Simulation summary

With rev-vdW-DF2, we obtain for FeB-type titanium monoboride an ω_max (no LO–TO splitting) of 766 cm⁻¹, a zero-point energy of 0.078 eV per atom and a phonon entropy at 298 K per mole of formula units of 27.6 J/(mol K).